First-principles data

* YScBiTe (R3m): r2SCAN+rVV10 abs. cross section per particle volume (small sphere in water, 400–700 nm) 12 μm²/μm³, abs. cross section per particle volume (small sphere in water, 700–1350 nm) 5.9 μm²/μm³
* multilayer Ti₃C₂ MXene: r²SCAN abs. cross section per particle volume (small sphere in water, 400–700 nm) 14 μm²/μm³, abs. cross section per particle volume (small sphere in water, 700–1350 nm) 5.3 μm²/μm³
* Y6ON5 (C2/m): r²SCAN abs. cross section per particle volume (small sphere in water, 400–700 nm) 4.0 μm²/μm³, abs. cross section per particle volume (small sphere in water, 700–1350 nm) 29 μm²/μm³
* Hf6CuAl2 (P-62m): r²SCAN abs. cross section per particle volume (small sphere in water, 400–700 nm) 16 μm²/μm³, abs. cross section per particle volume (small sphere in water, 700–1350 nm) 5.4 μm²/μm³
* Ca5PtAu2 (Pbam): r²SCAN abs. cross section per particle volume (small sphere in water, 400–700 nm) 48 μm²/μm³, abs. cross section per particle volume (small sphere in water, 700–1350 nm) 5.7 μm²/μm³
* trigonal Ag1 Al2 Hf2 Ni3 (P3m1, no. 156): r²SCAN abs. cross section per particle volume (small sphere in water, 400–700 nm) 12 μm²/μm³, abs. cross section per particle volume (small sphere in water, 700–1350 nm) 7.4 μm²/μm³
* trigonal Ag1 Ga2 Pd2 Sc1 (P3̄m1, no. 164): r²SCAN abs. cross section per particle volume (small sphere in water, 400–700 nm) 24 μm²/μm³, abs. cross section per particle volume (small sphere in water, 700–1350 nm) 5.0 μm²/μm³
* rhombohedral Al1 Ga2 Rh4 Y1 (R3̄m, no. 166): r²SCAN abs. cross section per particle volume (small sphere in water, 400–700 nm) 15 μm²/μm³, abs. cross section per particle volume (small sphere in water, 700–1350 nm) 4.9 μm²/μm³
* orthorhombic As1 Sb3 (Pmm2, no. 25): r2SCAN+rVV10 abs. cross section per particle volume (small sphere in water, 400–700 nm) 7.0 μm²/μm³, abs. cross section per particle volume (small sphere in water, 700–1350 nm) 1.9 μm²/μm³
* tetragonal Au2 Ca2 La1 (P4/mbm, no. 127): r²SCAN abs. cross section per particle volume (small sphere in water, 400–700 nm) 35 μm²/μm³, abs. cross section per particle volume (small sphere in water, 700–1350 nm) 5.8 μm²/μm³
* monoclinic Ga1 La2 Pd2 (C2/m, no. 12): r²SCAN abs. cross section per particle volume (small sphere in water, 400–700 nm) 23 μm²/μm³, abs. cross section per particle volume (small sphere in water, 700–1350 nm) 4.7 μm²/μm³
* LaPd6In6 (Immm): r²SCAN abs. cross section per particle volume (small sphere in water, 400–700 nm) 20 μm²/μm³, abs. cross section per particle volume (small sphere in water, 700–1350 nm) 4.8 μm²/μm³
* orthorhombic Ca3 In1 Zn1 (Cmcm, no. 63): r²SCAN abs. cross section per particle volume (small sphere in water, 400–700 nm) 37 μm²/μm³, abs. cross section per particle volume (small sphere in water, 700–1350 nm) 5.0 μm²/μm³
* monoclinic Ga3 La3 Pt8 (C2/m, no. 12): r²SCAN abs. cross section per particle volume (small sphere in water, 400–700 nm) 15 μm²/μm³, abs. cross section per particle volume (small sphere in water, 700–1350 nm) 4.9 μm²/μm³
* tetragonal N2 Rh1 Sr2 (I4/mmm, no. 139): r²SCAN abs. cross section per particle volume (small sphere in water, 400–700 nm) 13 μm²/μm³, abs. cross section per particle volume (small sphere in water, 700–1350 nm) 4.3 μm²/μm³
* orthorhombic Ag2 Bi1 O3 (Pnna, no. 52): r²SCAN abs. cross section per particle volume (small sphere in water, 400–700 nm) 9.9 μm²/μm³, abs. cross section per particle volume (small sphere in water, 700–1350 nm) 9.4 μm²/μm³
* trigonal Rh3 Sn1 Ti2 (P3̄m1, no. 164): r²SCAN abs. cross section per particle volume (small sphere in water, 400–700 nm) 8.7 μm²/μm³, abs. cross section per particle volume (small sphere in water, 700–1350 nm) 5.7 μm²/μm³
* tetragonal Cr1 Ga1 Mn6 N2 (P4/mmm, no. 123): r²SCAN abs. cross section per particle volume (small sphere in water, 400–700 nm) 14 μm²/μm³, abs. cross section per particle volume (small sphere in water, 700–1350 nm) 6.9 μm²/μm³
* Hf2ZrIn (I4/mmm): r²SCAN abs. cross section per particle volume (small sphere in water, 400–700 nm) 15 μm²/μm³, abs. cross section per particle volume (small sphere in water, 700–1350 nm) 5.3 μm²/μm³
* copper aluminate spinel: r²SCAN abs. cross section per particle volume (small sphere in water, 400–700 nm) 3.3 μm²/μm³, abs. cross section per particle volume (small sphere in water, 700–1350 nm) 5.2 μm²/μm³
* monoclinic La2 Rh1 Zn1 (P2₁/m, no. 11): r²SCAN abs. cross section per particle volume (small sphere in water, 400–700 nm) 17 μm²/μm³, abs. cross section per particle volume (small sphere in water, 700–1350 nm) 5.8 μm²/μm³
* tetragonal Co1 Mn2 Ni1 (P4/mmm, no. 123): r²SCAN abs. cross section per particle volume (small sphere in water, 400–700 nm) 12 μm²/μm³, abs. cross section per particle volume (small sphere in water, 700–1350 nm) 5.6 μm²/μm³
* orthorhombic Al1 Ga2 La1 (Cmcm, no. 63): r²SCAN abs. cross section per particle volume (small sphere in water, 400–700 nm) 13 μm²/μm³, abs. cross section per particle volume (small sphere in water, 700–1350 nm) 3.2 μm²/μm³
* tetragonal Ag1 Au3 Ge4 La2 (P4̄m2, no. 115): r²SCAN abs. cross section per particle volume (small sphere in water, 400–700 nm) 15 μm²/μm³, abs. cross section per particle volume (small sphere in water, 700–1350 nm) 6.4 μm²/μm³
* Sc2Pd3Cu2 (C2/m): r²SCAN abs. cross section per particle volume (small sphere in water, 400–700 nm) 15 μm²/μm³, abs. cross section per particle volume (small sphere in water, 700–1350 nm) 6.4 μm²/μm³
* orthorhombic Al4 Co1 La1 (Pmma, no. 51): r²SCAN abs. cross section per particle volume (small sphere in water, 400–700 nm) 11 μm²/μm³, abs. cross section per particle volume (small sphere in water, 700–1350 nm) 2.9 μm²/μm³
* Ca5RhAu4 (P4/mmm): r²SCAN abs. cross section per particle volume (small sphere in water, 400–700 nm) 39 μm²/μm³, abs. cross section per particle volume (small sphere in water, 700–1350 nm) 5.2 μm²/μm³
* VPd4Pt4 (I4/mmm): r²SCAN abs. cross section per particle volume (small sphere in water, 400–700 nm) 9.5 μm²/μm³, abs. cross section per particle volume (small sphere in water, 700–1350 nm) 2.0 μm²/μm³
* tetragonal Mn2 Si1 Ti1 (P4/mmm, no. 123): r²SCAN abs. cross section per particle volume (small sphere in water, 400–700 nm) 12 μm²/μm³, abs. cross section per particle volume (small sphere in water, 700–1350 nm) 4.9 μm²/μm³
* orthorhombic Ir2 Sn1 Y2 (Immm, no. 71): r²SCAN abs. cross section per particle volume (small sphere in water, 400–700 nm) 14 μm²/μm³, abs. cross section per particle volume (small sphere in water, 700–1350 nm) 7.7 μm²/μm³
* cubic In1 Zn13 (Fm3̄c, no. 226): r²SCAN abs. cross section per particle volume (small sphere in water, 400–700 nm) 5.5 μm²/μm³, abs. cross section per particle volume (small sphere in water, 700–1350 nm) 1.4 μm²/μm³
* tetragonal La2 Pd5 Zn1 (I4mm, no. 107): r²SCAN abs. cross section per particle volume (small sphere in water, 400–700 nm) 17 μm²/μm³, abs. cross section per particle volume (small sphere in water, 700–1350 nm) 5.6 μm²/μm³